Simulation summary

Within r²SCAN, the (100) surface of zircon-type YAsO4 (I41/amd) is found to have an ionization energy of 7.78 eV.
Within r2SCAN+rVV10, SnSe<sub>3</sub> (P2<sub>1</sub>/m, no. 11) is found to have a formation enthalpy of -0.18 eV atom⁻¹.
CaCuIn2 (Cmcm) was studied in PBEsol, where its formation enthalpy equals -0.36 eV atom⁻¹.
Within Boltzmann equation in r2SCAN+U, Na2CuF4 (P21/c) (remark: without scattering by spins) is found to have a ratio of maximum to minimum directional lattice thermal conductivity at 300 K from the Boltzmann transport equation with r2SCAN+U of 1.75, a smallest principal value of the lattice thermal conductivity tensor at 300 K from the Boltzmann transport equation with r²SCAN+U of 1.76 W/m·K and a mean phonon thermal conductivity κ<sub>ph</sub> at 300 K calculated using r2SCAN with a Hubbard U correction of 2.32 W/m·K.
Within Boltzmann equation in r2SCAN, with In's mass set to 37.7, Sc<sub>2</sub>InO (Cmcm, no. 63) (temperature: 300, grain: 20, mass of: In, mass: 37.7) is found to have an average phonon linewidth-to-frequency ratio at 300 K from the r2SCAN Boltzmann transport equation with the mass of one element modified of 0.85 %, a relative coherence contribution to the lattice thermal conductivity at 300 K (BTE, r2SCAN, one element's mass changed) of 1.35 %, a four-phonon scattering fraction for heat-carrying modes at 300 K from the Boltzmann transport equation with r2SCAN and an altered atomic mass for one element of 12.8 % and a κ-weighted median phonon MFP at 300 K with mass substitution on one element (Boltzmann transport, r2SCAN meta-GGA) of 25.8 nm.
ZrRhCu (Cmcm, no. 63) was studied in r²SCAN, where its mean imaginary relative permittivity ε″ due to interband transitions in the 800–2500 nm range equals 38.8, its mean absorption cross section per unit volume of a small sphere in water at wavelengths from 700 to 1350 nm equals 5.5 μm² per μm³ and its mean absorption cross section per unit volume of a small sphere in water at wavelengths from 400 to 700 nm equals 13.4 μm² per μm³.
Within r2SCAN+rVV10, the (211) surface of chalcopyrite AgInS2 (I-42d) is found to have a surface energy of 0.68 J m⁻².
Within r²SCAN, the (10-13) facet of AuSi (P6<sub>3</sub>/mmc, no. 194) is found to have a surface energy of 0.38 J m⁻².